First-principles data

| Formula | Space group | System | Theory | Remark | Result |
|---|---|---|---|---|---|
| MgCd2Zn2Te5 | Imm2 | -1% biaxial strain in the (001) plane | GGA-PBEsol | - | directionally averaged hole effective mass (harmonic mean) 0.207 m₀; energy relative to the unstrained structure 1.015 meV/atom; average in-plane stress (tensile positive) -0.492 GPa |
| WMo3S8 | Pmm2 | - | GFN1-xTB (tight binding) | doubtful: it relaxed to a cell whose proportions differ from the given one's by over 8% | directionally averaged hole effective mass (harmonic mean) 0.943 m₀; modulus of rigidity (Hill average) 27.85 GPa; Hill Young's modulus EH 71.65 GPa; polycrystalline Poisson's ratio ν (Hill average) 0.286 |
| Pb4Sn2P2O13 | Imm2 | on the lattice of Pb4Sn2Sb2O13 | optB88-vdW | - | directionally averaged hole effective mass (harmonic mean) 1.284 m₀ |
| MgZn2O3 | P3m1 | - | revTPSS | doubtful | directionally averaged hole effective mass (harmonic mean) 0.573 m₀ |
| YSc2In2N5 | R3m | - | GGA-PBE | - | directionally averaged hole effective mass (harmonic mean) 0.416 m₀ |
| hexagonal Gd2O3 | P-3m1 | - | r²SCAN | - | directionally averaged hole effective mass (harmonic mean) 1.014 m₀; highest spin magnetic moment among all atomic sites 6.752 μB |
| TiSn2GeO8 | Cmm2 | - | r²SCAN | - | directionally averaged hole effective mass (harmonic mean) 1.547 m₀ |
| Ti2N2ClBr | Pmm2 | - | PBE+D3(BJ) | doubtful | directionally averaged hole effective mass (harmonic mean) 0.293 m₀ |